compound	symmetry	functional	remark	mixing energy relative to Mo₄SSe₅Te₂ and Hf₄SSe₅Te₂ in the Pm structure [meV per atom]
Hf2Mo2SSe5Te2	Pm	LDA	doubtful: it includes the strain energy of another functional's geometry	42.75